First-principles data

1. the reaction chd* → cyclo[CH2CHCHCHCHCH]* + H* on Rh(111) precovered with 1.3 hfac per nm², 1.57 nm² cell, chd: 1,3-cyclohexadiene, hfac: hexafluoroacetylacetonate: rev-vdW-DF2 (remark: this method missed its lab check on clean surfaces' barriers; any barrier to entering the layer is left out) saddle-point energy with respect to the gaseous reactant -2.38 eV
2. reaction AlCl3* → AlCl2* + Cl* on Al-terminated γ-TiAl(110) precovered with 4.4 N(CH3)2 per nm², 1.37 nm² cell: RPBE//rev-vdW-DF2 (remark: the saddle has no imaginary mode on a rigid slab; the layer rearranges into a higher form than its reference, and a lower one may exist; any barrier to entering the layer is left out) saddle-point energy with respect to the gaseous reactant 1.12 eV
3. the reaction Pt(CH3)3(Cp)* → Pt(cyclo[CCHCHCHCH])(CH3)3* + H* on Si-terminated PtSi(011) (axes b < a < c) precovered with 2.5 H per nm², 1.58 nm² cell: optB88-vdW//rev-vdW-DF2 (remark: the same calculation in rev-vdW-DF2 missed its lab check on clean surfaces' barriers; any barrier to entering the layer is left out) saddle-point energy with respect to the gaseous reactant -0.25 eV
4. reaction Ru(CH2CHCHCH2)(PhEt)* → Ru(cyclo[C(CH2CH2)CHCHCHCHCH])(CH2CHCHCH2)* + H* on Ru(10-15) precovered with 1.2 PhEt per nm², 1.69 nm² cell, PhEt: ethylbenzene: RPBE//rev-vdW-DF2 (remark: the barrier may be too high, as the path starts above the reactants' lowest state) saddle-point energy with respect to the gaseous reactant 0.00 eV
5. CoH(PF3)4* dissociation to Co(PF3)4* and H* on the Co/Si-terminated CoSi(100) surface at a preadsorbed CH3 coverage of 5.1 nm⁻², 1.56 nm² cell: optB88-vdW//rev-vdW-DF2 (remark: the same calculation in rev-vdW-DF2 missed its lab check on clean surfaces' barriers; the barrier may be too high, as the path starts above the reactants' lowest state) saddle-point energy with respect to the gaseous reactant -0.29 eV
6. reaction Ir(MeCp)(chd)* → Ir(chd)* + (MeCp)* on Ir(111) precovered with 7.4 O per nm², 1.61 nm² cell, chd: 1,3-cyclohexadiene: optB88-vdW//rev-vdW-DF2 (remark: the same calculation in rev-vdW-DF2 missed its lab check on clean surfaces' barriers; the path may rise further; any barrier to entering the layer is left out; only an estimate, as no saddle converged) saddle-point energy with respect to the gaseous reactant -0.40 eV
7. the reaction Mo(PhEt)2* → Mo(cyclo[C(CHCH3)CHCHCHCHCH])(PhEt)* + H* on Mo(321) precovered with 7.8 O per nm², 1.67 nm² cell, PhEt: ethylbenzene: RPBE//rev-vdW-DF2 saddle-point energy with respect to the gaseous reactant 1.49 eV
8. reaction Ni(CH2CHCH2)(Cp)* → Ni(CH2CCH2)(Cp)* + H* on Si-terminated NiSi2(111) precovered with 5.2 I per nm², 1.15 nm² cell: r2SCAN+rVV10//rev-vdW-DF2 (remark: the same calculation in rev-vdW-DF2 missed its lab check on clean surfaces' barriers; any barrier to entering the layer is left out) saddle-point energy with respect to the gaseous reactant -0.14 eV
9. Al(CH3)3(a) → Al(CH3)2(a) + CH3(a) on Al-terminated Al3Ti(110) with 3.6 adsorbed CH3CH(CH3)O per nm², 1.4 nm² cell: rev-vdW-DF2 (remark: this method missed its lab check on clean surfaces' barriers; the saddle has no imaginary mode on a rigid slab; the layer rearranges into a higher form than its reference, and a lower one may exist) saddle-point energy with respect to the gaseous reactant 0.25 eV
10. reaction Ni(CH2CHCH2)(Cp)* → Ni(Cp)* + CH2CHCH2* on Ni/Si-terminated NiSi(111) precovered with 4.3 I per nm², 1.16 nm² cell: r2SCAN+rVV10//rev-vdW-DF2 (remark: the same calculation in rev-vdW-DF2 missed its lab check on clean surfaces' barriers; the layer rearranges into a higher form than its reference, and a lower one may exist; any barrier to entering the layer is left out) saddle-point energy with respect to the gaseous reactant 0.04 eV
11. elementary step MoO2Cl2* → MoOCl2* + O* on the Si termination of tetragonal MoSi2(112) at 8.1 nm⁻² Cl precoverage, 1.24 nm² cell: optB88-vdW//rev-vdW-DF2 (remark: the same calculation in rev-vdW-DF2 missed its lab check on clean surfaces' barriers; the layer has a lower arrangement that the search missed; the surface itself rearranges; the layer rearranges into a higher form than its reference, and a lower one may exist; may include a further rebuilding of the surface; any barrier to entering the layer is left out) saddle-point energy with respect to the gaseous reactant -0.74 eV
12. Nb(CH3)3Cl2* dissociation to Nb(CH3)3Cl* + Cl* on the (10-12) face of Si-terminated NbSi2 carrying 3.3 N(CH3)2 per nm², 1.53 nm² cell: optB88-vdW//rev-vdW-DF2 (remark: the same calculation in rev-vdW-DF2 missed its lab check on clean surfaces' barriers; the surface itself rearranges; the search may have missed a lower arrangement of the layer) saddle-point energy with respect to the gaseous reactant -0.64 eV, transition-state energy relative to that on the clean surface, both referenced to the gas phase 0.66 eV
13. the reaction Cu(hfac)(cod)* → Cu(cod)* + hfac* on Al-terminated θ-CuAl2(001) precovered with 3.8 CH3 per nm², 1.83 nm² cell, cod: 1,5-cyclooctadiene, hfac: hexafluoroacetylacetonate: optB88-vdW//rev-vdW-DF2 (remark: the same calculation in rev-vdW-DF2 missed its lab check on clean surfaces' barriers; the surface itself rearranges; the search may have missed a lower arrangement of the layer) saddle-point energy with respect to the gaseous reactant -3.44 eV
14. reaction Ni(tmeda)Cl2* → Ni(CH3N(CH2)CH2CH2N(CH3)CH3)Cl2* + H* on Al/Ni-terminated NiAl(110) precovered with 21.9 Ni per nm², 1.64 nm² cell, tmeda: tetramethylethylenediamine: RPBE//rev-vdW-DF2 (remark: may include the slab's own magnetism; the program warned about an electronic state; may be bound too weakly, as this method favours another spin) saddle-point energy with respect to the gaseous reactant 0.15 eV, transition-state energy relative to that on the clean surface, both referenced to the gas phase -1.46 eV
15. reaction Co(acac)2* → Co(CH3C(O)CHC(CH2)O)(acac)* + H* on Si-terminated CoSi2(111) precovered with 2.7 acac per nm², 1.49 nm² cell, acac: acetylacetonate: r2SCAN+rVV10//rev-vdW-DF2 (remark: the same calculation in rev-vdW-DF2 missed its lab check on clean surfaces' barriers; the barrier may be far too high, as the path may not begin at the reactant's lowest pose; the surface itself rearranges; the layer rearranges into a higher form than its reference, and a lower one may exist; the search may have missed a lower arrangement of the layer; may be bound too weakly, as this method favours another spin) saddle-point energy with respect to the gaseous reactant 1.22 eV
16. the reaction SiH4* → SiH3* + H* on Si-terminated C54-TiSi2(111) precovered with 10.3 CH3 per nm², 1.36 nm² cell: RPBE//rev-vdW-DF2 (remark: the layer has a lower arrangement that the search missed; the surface itself rearranges; may include a further rebuilding of the surface) saddle-point energy with respect to the gaseous reactant 1.40 eV